r2SCAN meta-GGA run on MgSiO3 (space group Cm), at 10 GPa finished: computed band gap = 2.8 eV; vs measured: MgSiO3 (enstatite, Pbca) at ambient pressure: band gap = 8.8 eV (300 K, normal-incidence specular reflectance)
r2SCAN meta-GGA run on SnGeO₄ (space group #30), ε_biax = +1.5% in the (001) plane finished: computed band gap = 1.8 eV